Calculated properties

## α-Al2O3 [R-3c], Be on Al's site
HSE results
charge-state transition level (+1/+3) referenced to the VBM: 0.24 eV
charge-state transition level (+1/+3) under the CBM: 7.85 eV
charge-state transition level (0/+1) referenced to the VBM: 0.81 eV
charge-state transition level (0/+1) under the CBM: 7.28 eV
charge-state transition level (-1/0) referenced to the VBM: 1.22 eV
charge-state transition level (-1/0) under the CBM: 6.88 eV

## triclinic C17H15N3O4S [P-1], missing hydrogen atom (VH), site 2i at 0.18 0.68 0.92
HSE results
charge-state transition level (0/+1) referenced to the VBM: 0.23 eV
charge-state transition level (0/+1) under the CBM: 2.70 eV

## monoclinic HfO2 [P21/c], C on O's site next to interstitial H
HSE results
charge-state transition level (+1/+3) referenced to the VBM: 2.54 eV
charge-state transition level (+1/+3) under the CBM: 3.15 eV
charge-state transition level (-1/+1) referenced to the VBM: 2.87 eV
charge-state transition level (-1/+1) under the CBM: 2.81 eV
charge-state transition level (-3/-1) referenced to the VBM: 5.11 eV
charge-state transition level (-3/-1) under the CBM: 0.58 eV

## Sr2GaSiP [P21/m], Si on P's site
r2SCAN+rVV10 with HSE06 band edges results
remark: further charges may be stable
charge-state transition level (0/+1) referenced to the VBM: 0.21 eV
charge-state transition level (0/+1) under the CBM: 0.23 eV

## rhombohedral Y3ScO6 [R-3], chlorine at the oxygen position (ClO), site 18f at 0.03 0.21 0.4
r2SCAN with HSE06 band edges results
charge-state transition level (0/+1) referenced to the VBM: 5.02 eV
charge-state transition level (0/+1) under the CBM: 1.20 eV

## cubic Sm3Au3Bi4 [I-43d], gold self-interstitial (Au(i))
r2SCAN+rVV10 with HSE06 band edges results
remark: 4f levels left out
charge-state transition level (0/+1) referenced to the VBM: 0.77 eV
charge-state transition level (0/+1) under the CBM: 0.00 eV

## cubic Ag3TaS4 [P-43m], tantalum-on-silver antisite (TaAg)
r2SCAN+rVV10 with HSE06 band edges results
charge-state transition level (0/+1) referenced to the VBM: 1.06 eV
charge-state transition level (0/+1) under the CBM: 1.72 eV
charge-state transition level (-1/0) referenced to the VBM: 2.50 eV
charge-state transition level (-1/0) under the CBM: 0.27 eV

## monoclinic RbBe2P3O10 [C2/c], copper at the beryllium position (CuBe)
r2SCAN with HSE06 band edges results
charge-state transition level (0/+1) referenced to the VBM: 1.08 eV
charge-state transition level (0/+1) under the CBM: 6.52 eV
charge-state transition level (-1/0) referenced to the VBM: 4.33 eV
charge-state transition level (-1/0) under the CBM: 3.27 eV

## cubic Y2O3 [Ia-3], interstitial palladium atom (Pd(i))
HSE results
remark: further charges may be stable
charge-state transition level (+3/+4) referenced to the VBM: 0.72 eV
charge-state transition level (+3/+4) under the CBM: 4.93 eV
charge-state transition level (+2/+3) referenced to the VBM: 1.07 eV
charge-state transition level (+2/+3) under the CBM: 4.58 eV
charge-state transition level (+1/+2) referenced to the VBM: 1.99 eV
charge-state transition level (+1/+2) under the CBM: 3.66 eV

## dzharkenite (FeSe2), antimony at the selenium position (SbSe)
r2SCAN with HSE06 band edges results
charge-state transition level (-1/0) referenced to the VBM: 1.16 eV
charge-state transition level (-1/0) under the CBM: 0.43 eV

## monoclinic Al4SiO8 [C2/m], missing oxygen atom (VO), site 4i at 0.36 0 0.54
HSE results
remark: further charges may be stable
charge-state transition level (0/+2) referenced to the VBM: 3.54 eV
charge-state transition level (0/+2) under the CBM: 3.09 eV

## monoclinic As2Se2S [C2/m], selenium-on-sulfur antisite (SeS)
DD-RSH-CAM results
charge-state transition level (-2/0) referenced to the VBM: 0.84 eV
charge-state transition level (-2/0) under the CBM: 0.19 eV

## rock-salt YN [Fm-3m], O on N's site
DD-RSH-CAM results
remark: further charges may be stable
charge-state transition level (0/+1) referenced to the VBM: 1.09 eV
charge-state transition level (0/+1) under the CBM: 0.00 eV

## InP, pair made of zinc at the indium position and zinc at the indium position (ZnIn–ZnIn)
r²SCAN results
remark: the host may rearrange around Zn_In–Zn_In(0)
charge-state transition level (-2/0) referenced to the VBM: -0.06 eV

## tetragonal In2TeSe4 [I4/m], selenium-on-indium antisite (SeIn)
r2SCAN+rVV10 with HSE06 band edges results
remark: further charges may be stable
charge-state transition level (0/+1) referenced to the VBM: 0.71 eV
charge-state transition level (0/+1) under the CBM: 1.34 eV
charge-state transition level (-1/0) referenced to the VBM: 0.80 eV
charge-state transition level (-1/0) under the CBM: 1.26 eV

## monoclinic CaBi2O4 [C2/m], lanthanum at the calcium position (LaCa)
HSE results
charge-state transition level (0/+1) referenced to the VBM: 2.90 eV
charge-state transition level (0/+1) under the CBM: 0.02 eV

## monoclinic Mg2C3 [C2/m], missing carbon atom (VC), site 2a at 0 0 0
DD-RSH-CAM results
remark: further charges may be stable
charge-state transition level (+1/+2) referenced to the VBM: 1.58 eV
charge-state transition level (+1/+2) under the CBM: 1.04 eV
charge-state transition level (0/+1) referenced to the VBM: 1.61 eV
charge-state transition level (0/+1) under the CBM: 1.01 eV
charge-state transition level (-1/0) referenced to the VBM: 2.02 eV
charge-state transition level (-1/0) under the CBM: 0.60 eV

## trigonal Y2O2S, sulfur-on-oxygen antisite (SO)
r2SCAN with HSE06 band edges results
charge-state transition level (0/+1) referenced to the VBM: 0.59 eV
charge-state transition level (0/+1) under the CBM: 3.55 eV
charge-state transition level (-1/0) referenced to the VBM: 4.00 eV
charge-state transition level (-1/0) under the CBM: 0.14 eV

## monoclinic ordered Sc0.125Ga0.875N [Cm], magnesium at the gallium position (MgGa), site 4b at 0.25 0.25 0.5
r2SCAN with HSE06 band edges results
remark: further charges may be stable
charge-state transition level (-1/0) referenced to the VBM: 0.62 eV
charge-state transition level (-1/0) under the CBM: 2.76 eV

## scheelite-type ScVO4 [I41/a], interstitial hydrogen atom (H(i))
r2SCAN with HSE06 band edges results
charge-state transition level (0/+1) referenced to the VBM: 2.79 eV
charge-state transition level (0/+1) under the CBM: 1.19 eV

## MgZnSe2 [P3m1], Nd on Zn's site
HSE results
remark: 4f levels left out
charge-state transition level (0/+1) referenced to the VBM: 2.74 eV
charge-state transition level (0/+1) under the CBM: 0.04 eV

## hexagonal AcCl3 [P63/m], interstitial hydrogen atom (H(i))
HSE results
charge-state transition level (-1/+1) referenced to the VBM: 3.95 eV
charge-state transition level (-1/+1) under the CBM: 2.43 eV

## HfSiO4 [I41/amd], Y on Hf's site next to a vacancy of O
PBE0 results
charge-state transition level (-1/+1) referenced to the VBM: 4.04 eV
charge-state transition level (-2/-1) referenced to the VBM: 7.33 eV
charge-state transition level (-3/-2) referenced to the VBM: 7.49 eV

## As2SO6 [P21212], Sn on As's site
r2SCAN+rVV10 with HSE06 band edges results
charge-state transition level (0/+1) referenced to the VBM: 1.47 eV
charge-state transition level (0/+1) under the CBM: 4.32 eV
charge-state transition level (-1/0) referenced to the VBM: 1.86 eV
charge-state transition level (-1/0) under the CBM: 3.93 eV

## andalusite (Al2SiO5), titanium at the aluminum position (TiAl), site 4e at 0 0 0.24
HSE results
charge-state transition level (0/+1) referenced to the VBM: 3.50 eV
charge-state transition level (0/+1) under the CBM: 3.32 eV
charge-state transition level (-1/0) referenced to the VBM: 5.88 eV
charge-state transition level (-1/0) under the CBM: 0.95 eV

## cubic ordered In0.25Al0.75Sb [P-43m], tin at the indium position (SnIn)
r2SCAN+rVV10 with HSE06 band edges results
remark: further charges may be stable
charge-state transition level (-1/+1) referenced to the VBM: 1.45 eV
charge-state transition level (-1/+1) under the CBM: 0.05 eV

## triclinic Li8Nb2O9 [P-1], oxygen self-interstitial (O(i))
r2SCAN with HSE06 band edges results
charge-state transition level (+1/+2) referenced to the VBM: 1.06 eV
charge-state transition level (+1/+2) under the CBM: 3.88 eV
charge-state transition level (0/+1) referenced to the VBM: 1.30 eV
charge-state transition level (0/+1) under the CBM: 3.64 eV
charge-state transition level (-1/0) referenced to the VBM: 1.66 eV
charge-state transition level (-1/0) under the CBM: 3.28 eV

## cubic RhPSe [P213], iodine at the selenium position (ISe)
r2SCAN with HSE06 band edges results
remark: further charges may be stable
charge-state transition level (0/+1) referenced to the VBM: 1.83 eV
charge-state transition level (0/+1) under the CBM: 0.02 eV

## hexagonal Sr4Nb2O9 [P63/m], oxygen self-interstitial (O(i))
r2SCAN with HSE06 band edges results
remark: further charges may be stable
charge-state transition level (-1/0) referenced to the VBM: 2.40 eV
charge-state transition level (-1/0) under the CBM: 3.02 eV
charge-state transition level (-2/-1) referenced to the VBM: 2.70 eV
charge-state transition level (-2/-1) under the CBM: 2.71 eV

## monoclinic Zn2WO4 [C2/c], cobalt at the zinc position (CoZn)
HSE results
charge-state transition level (-1/0) referenced to the VBM: 1.56 eV
charge-state transition level (-1/0) under the CBM: 0.31 eV

## Cd4Se3S [Pmn21], interstitial H
DD-RSH-CAM results
remark: further charges may be stable
charge-state transition level (-1/+1) referenced to the VBM: 2.20 eV
charge-state transition level (-1/+1) under the CBM: 0.05 eV

## monoclinic Zn3TeSe2 [Cc], fluorine at the tellurium position (FTe)
r2SCAN+rVV10 with HSE06 band edges results
charge-state transition level (-1/+1) referenced to the VBM: 1.57 eV
charge-state transition level (-1/+1) under the CBM: 0.70 eV